Computed values

- Hf2ZrNbTi4Si8 [Pmm2]: DFT (PBE) (remark: doubtful: the cell and its end members may not have kept one structure) energy of mixing from Zr3NbTi4Si8 and Hf3NbTi4Si8 in the Pmm2 structure 0.046 meV/atom